With r2SCAN+rVV10, we obtain for Y4Sb2AsTe (P2/m) (remark: metallic, and in good metals electrons carry most of the heat) a bulk-to-shear modulus ratio of 1.56, a longitudinal sound velocity of 4.70 km s⁻¹, a speed of sound (transverse waves) of 2.76 km s⁻¹, an average acoustic velocity of 3.06 km s⁻¹, a characteristic Debye temperature Θ of 300 K and a glass limit of κ$_{lat}$ of 0.62 W/m·K. Calculations on Sc8Ru2Zn (Imm2) with r2SCAN meta-GGA yield an average interband ε₂ between 800 and 2500 nm of 29. Calculations on In$_2$Zn$_2$S$_5$ (P6$_3$mc, #186) with r2SCAN+rVV10 yield a Bader volume averaged over Zn sites of 13.3 Å³, a Bader volume averaged over In sites of 16.8 Å³ and a Bader volume averaged over S sites of 27.2 Å³. Calculations on ordered SnSe$_{0.5}$S$_{1.5}$ (P$\bar{1}$, #2) with r2SCAN+rVV10 yield an electron effective mass along [01$\bar{1}$] of 0.31 m_0, an effective electron mass at 8° to the [011] direction of 0.38 m_0 and an electron eff. mass (8° off the (100) normal) of 0.59 m_0. With r2SCAN+rVV10, we obtain for C$_{10}$H$_{12}$N$_2$O$_2$ (P2$_1$, #4) an occupation n_2p per N atom of 3.4 and a N 2p-band center vs. VBM (occupied states) of -4.32 eV. Calculations on C$_9$H$_{16}$O$_4$ (C2/c, #15) with r2SCAN+SOC yield a valence-band spin-splitting energy of 0.00 meV, a VB spin-splitting coefficient α of 0.00 eV Å, a conduction-band spin splitting Δ$_c$ of 0.00 meV and a conduction-band spin-splitting coefficient α of 0.00 eV Å. With r2SCAN+U, we obtain for NiCeRbF$_6$ (P$\bar{3}$1c, #163) a spacing between the uppermost valence band and the next one of like spin of 0.00 eV. With r2SCAN+U, we obtain for CrF$_2$ (P2$_1$/c, #14) an onset of opposite-spin states below the top of the valence band of 4.80 eV and a conduction band edge splitting ΔE$_c$ between spin channels of 0.65 eV. Calculations on Sn$_2$La$_8$Ge (C2/m, #12) with r2SCAN meta-GGA yield an occupation n_5d per La atom of 2.3, a centroid of the occupied La 5d PDOS (E$_F$ = 0) of -1.37 eV, an occupation n_4f per La atom of 0.1, a centroid of the occupied La 4f PDOS (E$_F$ = 0) of -1.05 eV, an occupation n_5s per Sn atom of 1.3 and a centroid of the occupied Sn 5s PDOS (E$_F$ = 0) of -7.21 eV. With r2SCAN meta-GGA, we obtain for Rh$_2$Co (P4/nmm, #129) a cobalt 3d density of states at the Fermi energy per eV per cobalt atom of 1.00 and a rhodium 4d density of states at the Fermi energy per eV per rhodium atom of 1.07. Calculations on HfAgLiSe$_3$ (P2$_1$/m, #11) with r2SCAN meta-GGA yield a conduction-band effective mass of 1.10 m_0. Calculations on InFeLiF$_6$ (P4$_2$nm, #102) with r2SCAN+U yield a Bader volume averaged over Li sites of 3.1 Å³, a Bader volume averaged over Fe sites of 9.7 Å³, a Bader volume averaged over In sites of 11.2 Å³ and a Bader volume averaged over F sites of 14.3 Å³. Calculations on G-La2Si2O7 (P21/c) with r2SCAN meta-GGA yield an n-type DOS effective mass of 11 m_0, a conduction band effective density of states N$_c$ at 300 K of 9.1e+20 per cm³, a ΔE to next CB of 0.00 eV, a hole effective mass of 7.5 m_0, a m$_{dh}$* of 13 m_0 and an effective density of states in the valence band at 300 K of 1.2e+21 per cm³. With r2SCAN meta-GGA, we obtain for SrCo2C2 (I4/mmm) a shortest Co–C bond length of 1.92 angstrom and a shortest Sr–C bond length of 2.97 angstrom. With r2SCAN meta-GGA, we obtain for In$_4$ZnIr (I4/mcm, #140) an atomic volume of 20.8 Å^3/atom. Calculations on Pd$_{13}$S$_3$ (Fd$\bar{3}$m, #227) with r2SCAN meta-GGA yield a ħω_p of 2.65 eV, an rms Fermi velocity ⟨v_F²⟩^(1/2) of 2.42 ×10⁵ m/s and a ρλ of 18.7 ×10⁻¹⁶ Ω m².